1. a free-standing (011) film of 8 cation layers cut from polar orthorhombic (Pca21) ZrO2, polar axis c, with 1 × (O replaced by 2 F) on each face per 38 Å² cell, faces named by its polarization as cut: r2SCAN+rVV10 (remark: not checked against measurements; the film left that phase as it relaxed, and what it became depends on the search) average nearest-neighbour bond length in cation plane 1 starting from the polarisation's positive face 2.082 Å, average nearest-neighbour bond length in cation plane 2 starting from the polarisation's positive face 2.149 Å, average nearest-neighbour bond length in cation plane 3 starting from the polarisation's positive face 2.124 Å, average nearest-neighbour bond length in cation plane 4 starting from the polarisation's positive face 2.128 Å, average nearest-neighbour bond length in cation plane 5 starting from the polarisation's positive face 2.127 Å, average nearest-neighbour bond length in cation plane 6 starting from the polarisation's positive face 2.123 Å
2. a free-standing (100) film of 8 cation layers cut from tetragonal (P42/nmc) HfO2, indexed on a 3.6 × 3.6 × 5.2 Å cell, with 3 H2O taken up on each face per 37 Å² cell: r2SCAN+rVV10 (remark: not checked against measurements; it may have no barrier to the lower form; only metastable) average bond length d_avg in cation layer 1 from the surface (mean of both sides of the slab) 2.107 Å, average bond length d_avg in cation layer 2 from the surface (mean of both sides of the slab) 2.155 Å, average bond length d_avg in cation layer 3 from the surface (mean of both sides of the slab) 2.142 Å, average bond length d_avg in cation layer 4 from the surface (mean of both sides of the slab) 2.147 Å